Simulation summary

* Zn3Cd3S2Te4 (P3m1), [1-100], [0001] shear strain component = +2.25%: Stillinger-Weber (force field) lowest optical phonon at the zone centre (negative if imaginary) 30.38 cm⁻¹
* AgPdHf2 (P4/mmm), cell parameters taken from Lu2PdAg: LDA+U (remark: doubtful) mean Fermi velocity 3.181 10⁵ m/s
* rhombohedral arsenic telluride, uniaxially strained by -4.5% along [0001], zero transverse strain: r2SCAN+D3(BJ) mean distance to the nearest neighbour 2.845 Å, shortest distance from As to its first shell of neighbours 2.818 Å, longest distance from As to its first shell of neighbours 2.951 Å
* AuGeP2 (I-42d): vdW-DF3-opt2 volume 21 Å³ per atom
* ZnCaGe (P63/mmc): HISS lowest optical phonon at the zone centre (negative if imaginary) 75.59 cm⁻¹
* Sc4GaN5 (I-4): PET-MAD-S 1.6 (machine-learned potential) volume 14 Å³ per atom
* D022 Pd3Ta, +1.2% uniaxial strain parallel to [100]: r²SCAN density of states within about 0.2 eV of the Fermi level 0.341 states/eV per atom, mean Fermi velocity 5.569 10⁵ m/s, energy relative to the unstrained cell 1.087 meV/atom, uniaxial stress, positive in tension 1.867 GPa
* CoNi2Ag (R-3m): rev-vdW-DF2 net magnetic moment 0.7 μB per atom